CoPdPtNi (Pm)
functional: rVV10
remark: doubtful: it includes the strain energy of another functional's geometry
energy of mixing from CoPt2Ni and CoPd2Ni in the Cmmm structure: -7.843 meV/atom